| Formula | Space group | Case | Method | Remark | Result |
|---|---|---|---|---|---|
| germanium (Ge) | - | boron–silicon complex (B_Ge–Si_Ge), at the measured lattice, charge -1, C3v symmetry, local vibrational mode: the highest of 4, mainly a stretch of Si-B | r2SCAN | - | harm. freq. 584 1/cm; harmonic vibrational frequency (64-site supercell, single k-point) 597 1/cm; harmonic frequency with the defect's ²⁸Si replaced by ³⁰Si 581 1/cm; harmonic wavenumber ν̃ after ¹¹B → ¹⁰B isotope substitution of the defect boron atom 608 1/cm |
| m-HfO2(001), aminated, with bridging NH2 and bridging OH densities of 3.8 and 3.8 per nm² respectively | - | band of the O-H stretch of hydrogen-bonded OH bonded to two Hf (one mode per cell) at the reacting site after the step N-H* + SiMe3(NMe2) → N-SiMe3* + HNMe2, 1.1 nm² cell | PBEsol | such values missed their lab check in r2SCAN+rVV10; the product may have lower forms | harm. freq. 2722 1/cm |
| OH-terminated α-cristobalite SiO2(101) with 4.9 single Si-OH groups per nm² | - | band of the Si-O stretch of O bonded to Hf and Si (mixed with the Hf-O stretch of O bonded to Hf and Si; one mode per cell) at the reacting site before the step Hf-O-H* + ZnEt2 → Hf-O-ZnEt* + C2H6 (earlier: HfCl4 binds at O-H and loses Cl as HCl, then H2O replaces the grafted group's Cl with OH, releasing HCl (three times)), 1.6 nm² cell | rev-vdW-DF2 | such values missed their lab check in r2SCAN+rVV10 | harm. freq. 1020 1/cm |
| β-Si3N4(0001) surface terminated with 6.0 NH2 and 6.0 NH per nm² | - | band of the N-H stretch of weakly hydrogen-bonded NH2 bonded to Hf and Si (mixed with the antisymmetric N-H stretch of hydrogen-bonded NH2 bonded to Hf and Si; the higher in wavenumber of 2 such; one mode per cell) at the reacting site after the step N-H* + HfI4 → N-HfI3* + HI, 1.5 nm² cell | r2SCAN+rVV10 | such values missed their lab check in r2SCAN+rVV10; the product may have lower forms | harm. freq. 3491 1/cm |
| 4H-silicon carbide | - | arsenic–nitrogen complex (As_Si–N_i), 4H polytype, charge 0, C1 symmetry, local vibrational mode: the highest of 2, an asymmetric C-N-Si stretch | RPBE at r2SCAN's lattice | - | harm. freq. 1291 1/cm |
| 2×1-reconstructed (100) face of silicon with one hydrogen atom chemisorbed on every dimer atom | - | band of the symmetric stretch of H bonded to Ru and Si (mixed with the antisymmetric stretch of H bonded to Ru and Si; one mode per cell) at the reacting site after the step Si-H* + Ru(EtCp)(dmpd) → Si-Ru(EtCp)* + Hdmpd (dmpd = 2,4-dimethylpentadienyl), 1.2 nm² cell | r2SCAN+rVV10 | the product may have lower forms | harm. freq. 1629 1/cm; harmonic band position after H → D exchange 1157 1/cm |
| hydroxylated α-Al2O3(0001) with a bridging OH density of 15.3 nm⁻² | - | gain peak (mostly the O-H stretch of hydrogen-bonded OH bonded to two Al; the lower in wavenumber of 2 such) in the infrared difference spectrum (after less before, reacting groups only, field normal to the surface, 20 cm-1 line width) of the step O-SiMe3* + AlMe3 → O-AlMe2* + SiMe4 (earlier: SiMe3(NMe2) binds at O-H and loses NMe2 as HNMe2), 1.4 nm² cell | r2SCAN+rVV10 | such values missed their lab check in r2SCAN+rVV10; the product may have lower forms | harm. freq. 3610 1/cm |
| IGZO (InGaZnO4) | P2/m | aluminum–oxygen complex (Al_Ga–O_i), Ga and Zn ordered in rows, charge -2, C1 symmetry, local vibrational mode: the 3rd highest of 3 found about its light atoms | HSE06 at r2SCAN's lattice | its lab check passed, but had no case like this; the structure may be metastable in r2SCAN; may lie within the host's longitudinal optical band | harm. freq. 707 1/cm |
| wurtzite GaN | P63mc | Li on Ga's site next to Si on Ga's site, charge 0, Cs symmetry, local vibrational mode: the highest of 11, mainly a stretch of N-Si | r2SCAN | - | harm. freq. 855 1/cm; harmonic frequency with the defect's ²⁸Si replaced by ³⁰Si 849 1/cm; ν̃_harm (¹⁴N → ¹⁵N at an N 1.73 Å from the defect Si) 835 1/cm |
| clean Ru(0001) | - | band of the antisymmetric deformation of CH3 bonded to O (2 modes per cell) at the reacting site before the step OMe* → O* + CH3* (earlier: OMe is adsorbed alone), 1.0 nm² cell | PBEsol | such values missed their lab check in r2SCAN+rVV10 | intensity-weighted ⟨ν̃_harm⟩ 1400 1/cm |
| bare Mo(110) | - | band of the O-C stretch of CH3 bonded to O (one mode per cell) at the reacting site before the step OMe* → O* + CH3* (earlier: OMe is adsorbed alone), 1.1 nm² cell | r2SCAN+rVV10 | such values missed their lab check in r2SCAN+rVV10 | harm. freq. 1005 1/cm; harmonic band position after H → D exchange 992 1/cm |
| clean Ir(111) | - | band of the symmetric C-H stretch of CH3 bonded to N (5 modes per cell) at the reacting site after the step Hf(NMe2)4 → Hf(NMe2)3* + NMe2*, 1.0 nm² cell | r2SCAN+rVV10 | such values missed their lab check in r2SCAN+rVV10; the product may have lower forms | intensity-weighted ⟨ν̃_harm⟩ 2919 1/cm; Morse estimate of the anharmonic vibrational wave number 2783 1/cm; harmonic band position after H → D exchange 2097 1/cm |
| indium phosphide (InP) | - | antisite phosphorus on the indium sublattice (P_In), charge +1, Td symmetry, local vibrational mode: the highest of 4, mostly of atoms other than the defect's P, 2-fold degenerate, in a phonon gap | HSE06 at r2SCAN's lattice | its lab check passed, but had no case like this; the structure changed as it relaxed; the cell may be too small | harmonic vibrational frequency (64-site supercell, single k-point) 286 1/cm |
| zinc blende SiGe | F-43m | oxygen–oxygen complex (O_i–O_i), an ordered alloy, charge 0, Cs symmetry, local vibrational mode: the highest of 7, mainly a stretch of Si-O | PBEsol at r2SCAN's lattice | - | harmonic vibrational frequency (64-site supercell, single k-point) 924 1/cm |